Computed values

tetragonal BaO₂, +0.75% [001] uniaxial strain by DFT (PBEsol) -> ΔE vs. the undeformed cell 0.359 meV per atom, uniaxial stress (tension positive) 0.928 GPa
AuCaSrSb (F4̄3m), +0.75% [100] uniaxial strain by PET-OMAD-S (machine-learned potential) -> ΔE vs. the undeformed cell 0.257 meV per atom, uniaxial stress (tension positive) 0.391 GPa
GaAlN2 (P4/mmm), -2% biaxial strain in the (100) plane by PET-MAD-S 1.6 (machine-learned potential) -> ΔE vs. the undeformed cell 14.53 meV per atom, ⟨σ_∥⟩ (tension positive) -13.54 GPa
GeSi7 (Cm), -2.4% biaxial strain in the (001) plane, other dimensions held by PET-OMAD-S (machine-learned potential) -> ΔE vs. the undeformed cell 15.35 meV per atom, ⟨σ_∥⟩ (tension positive) -5.323 GPa